Simulation summary

Neutral palladium on the aluminum site in Al₃CuNiPdZr₃ (P6̄) (cell size N_atoms = 27) was studied in DFT (r2SCAN), where its average outward relaxation of the first-neighbor shell around the defect equals 0.005 Å and its largest host-atom relaxation distance equals 0.136 Å.
Within DFT (r2SCAN), the (11-20) surface of Ti3TaGa2C2 (P3m1) (4.6 Å film) is found to have a mean nearest-neighbour (NN) spacing of 2.207 Å, a vertical distance between the film's topmost and bottommost nuclei of 3.055 Å and a smallest interatomic separation of 2.010 Å.